Simulation summary

orthorhombic Na2SnAs2 (space group #72) by SCAN -> hole eff. mass (directional harmonic avg.) 0.458 m₀